First-principles data

Pd5Li (Cmmm) by PBEsol → minimum optical phonon frequency ω$_{min}$ at the Γ point (imaginary modes negative) 122.5 1/cm